{"compound": "[Sc(H₃SiO₄)(H₂O)₅]2+ (solvent: water)", "system": "octahedral, singlet, ligand bound by 1 O, protonated at O ×3; ligand, in any protonation state: silicate", "method": "B3LYP-D4/C-PCM with no outer waters", "bond length from Sc to the ligand's O [Å]": 1.937, "shortest bond length from Sc to water [Å]": 2.157, "longest bond length from Sc to water [Å]": 2.200}